## tetragonal lanthanum orthovanadate(0 0 1) surface (#88), 8.9 Å film
DFT-HSE06 results
electron affinity: 3.24 eV

## orthorhombic ordered Cd0.5Zn0.5Se(1 0 0) surface (#31), 4.1 Å film
optPBE-vdW results
electron affinity: 3.97 eV

## tetragonal AuAgCs2Cl2Br4(1 0 0) surface (#139), 3.8 Å film
DFT-PBEsol results
electron affinity: 4.97 eV

## monoclinic W2SrO6(0 1 0) surface (#12), 4.4 Å film
v2-sregTM results
electron affinity: 3.85 eV